With rev-vdW-DF2 on r2SCAN+rVV10 geometries, we obtain for one Ne atom in amorphous sp²-BN (at one cell's bottleneck, in a ring of 7 B and 7 N atoms, centred 1.63 Å from the nearest atom of the undisturbed glass, closest contact Ne to N 2.33 Å) (remark: not checked against measurements; the glass is a bond-switching model; bonds of the glass change) a gas permeation barrier, taken as the maximum insertion energy along the easiest path through the glass with respect to the free gas of 1.53 eV and an overall diffusion barrier along the optimal minimum-energy path (MEP) through the glass, referenced to the lowest-energy site of 1.66 eV.
Calculations on the solution-phase equilibrium [SnCl(H2O)3]⁺ ⇄ [SnCl(OH)(H2O)2] + H⁺ (solvent: water) with ωB97M-V/SMD//B3LYP-D4 with no outer waters and a literature proton hydration energy (remark: this method missed its lab check; the method's mean absolute error on like measurements is 4.1 log units) yield an ionisation constant pKa at 25 °C of 1.4 and a standard Gibbs free energy of reaction at 25 °C of 8.0 kJ mol⁻¹.